First-principles data

HSE06 gives a Si atom (bonded to 1 N at 1.82 Å and 3 Si at 2.37 to 2.42 Å; bonded to the added N; 2.0 Å into the Si from the interface) at a Si dangling bond (backed by three Si, a centre of the Pb family) with N in place of the Si (charge 0; 1.1 Å into the Si from the interface) in a stack of SiO2 on Si(001) (model 3) (remark: one small model of the interface) a net charge on Si from ground-state IAO population analysis of 0.35 e.